Calculated properties

Formula	Symmetry	Method	Density of states within about 0.4 eV of the Fermi level [states/eV per atom]
V12AuGa3	Pmmm	r2SCAN	1.295